{"compound": "Cu", "space_group": "Fm-3m, cubic", "system": "atomic H adsorbate on the (111)-oriented surface, unreconstructed (557) slab with close-packed, square-faceted steps and 12.4 Å terraces, 1 H per 7.6 Å of step length, occupying a 3-fold hcp hollow just below the step with 2 terrace and 1 step-foot Cu neighbors", "method": "DFT (PBEsol)", "remark": "converged only to about 0.04 eV", "work function change relative to the clean surface [eV]": 0.03}